{"formula": "pristine cobalt (0001) substrate", "case": "C atom (bonded to H and 2 N; C-N 1.33 to 1.35 Å) of intact adsorbed 1,2,4-triazole, at a coverage of 1.19/nm²", "xc": "r2SCAN+rVV10", "bond length C-H [Å]": 1.08, "height above the adsorbate-free surface's top heavy atom [Å]": 3.2}
{"formula": "bare GaN(10-10)", "case": "C atom (in CH3; bonded to 3 H, and to Ga of the surface) of reacted Pt(MeCp)Me3 (split into C8H13Pt (on Ga and N) and CH3 (on Ga)), coverage 1.01 per nm²", "xc": "r2SCAN+rVV10", "remark": "other products may be lower", "bond length C-H [Å]": 1.09, "bond length C-Ga (to the surface) [Å]": 1.97, "height above the adsorbate-free surface's top heavy atom [Å]": 2.1}
{"formula": "pristine aluminum (111) substrate", "case": "C atom (in C6H5CoO; bonded to H, 2 C and Co; one of 5 alike) of the adsorbed product of the step CoCp(CO)2 → Co(C5H5)(CO)* + CO*, at a coverage of 0.91/nm²", "xc": "r2SCAN+rVV10", "remark": "the product may have lower forms", "bond length C-H [Å]": 1.08, "shortest bond length C-C [Å]": 1.41, "longest bond length C-C [Å]": 1.44, "bond length C-Co [Å]": 2.10, "height above the adsorbate-free surface's top heavy atom [Å]": 4.1}